La₂SrAs₂ (#127)
functional: r²SCAN+rVV10
electric field gradient Vzz at Sr: 1.62 ×10²¹ V/m²
strontium electric field gradient (EFG) asymmetry parameter: 0.53
magnitude of the Sr quadrupole coupling constant: 12.0 MHz
highest Sr NQR frequency: 1.94 MHz
electric field gradient Vzz at La: -10.8 ×10²¹ V/m²
lanthanum electric field gradient (EFG) asymmetry parameter: 0.43